Computed values

PBEsol predicts that an ultrathin sheet of hafnium titanium selenide HfTiSe4 [C2/m, no. 12] (2 layers) (remark: doubtful) has a density of states within about 0.2 eV of the Fermi level of 0.175 states/eV per atom.

PBE predicts that the (100) face of indium gallium nitride In2GaN3 [Cmc21, no. 36] (5.2 Å film) has an ionization energy of 4.9 eV.

LDA gives the (0001) face of scandium indium oxide ScInO3 [R-3, no. 148] (14.4 Å film) an electron affinity of 3.6 eV.

HSE06@PBE gives an ultrathin sheet of Ga2SeTe [P3m1, no. 156] (2 layers) (remark: doubtful) an electron affinity of 3.6 eV.

PBEsol gives the (11-20) face of Pb2STe [R-3m, no. 166] (6.5 Å film) a work function of 4.4 eV.

MACE-MPA-0 (machine-learned potential) gives Be2GaTi3 intermetallic [P-3m1, no. 164] a volume of 14 Å³/atom.

r2SCAN gives an ultrathin sheet of BiSSbTe2 an ionization energy of 5.4 eV.

PBE gives Zr substituting for Hf in HfO2 [Pca21] (12.5% Zr) a lattice constant a of 5.292 Å, a lattice constant b of 5.073 Å, a lattice constant c of 5.103 Å, a mean distance from the doped site to its 7 nearest neighbours of 2.176 Å and a change in volume per atom of 0.207 %.

PBEsol gives the iron nickel boride FeNiB2 [P21/m, no. 11] a density of states within about 0.2 eV of the Fermi level of 0.387 states/eV per atom.

r2SCAN gives the (110) face of zinc-blende AlP (11.6 Å film) a mean distance to the nearest neighbour of 2.338 Å, a distance between the film's outermost nuclei of 10.02 Å and a shortest distance between two atoms of 2.310 Å.

PBE+D3(BJ) predicts that a sheet of β-GaSe [P63/mmc] (2 layers) has a cleavage energy of 0.3 J/m2.

PBE+D3(BJ) predicts that Sb_Te^0 (3-fold site) in Sb2Te3 [R-3m, no. 166] (35-atom cell) has a theoretical gap between filled and empty levels of 0.000 eV.

PBE gives the (11-20) face of indium gold copper antimonide InAuCuSb [P3m1, no. 156] (4.3 Å film) a mean distance to the nearest neighbour of 2.638 Å, a distance between the film's outermost nuclei of 3.217 Å and a shortest distance between two atoms of 2.601 Å.

HSE06 predicts that the (11-20) face of beryllium cadmium mercury selenide BeCdHgSe3 [P3m1, no. 156] (6.1 Å film) has an ionization energy of 6.3 eV.

r2SCAN gives the tungsten molybdenum telluride WMo3Te8 [Pm, no. 6] a density of states within about 0.4 eV of the Fermi level of 0.304 states/eV per atom.

SevenNet-0 (machine-learned potential) gives MgCd3ZnTe5 [R3m] a lowest optical phonon at the zone centre (negative if imaginary) of 21.36 cm⁻¹.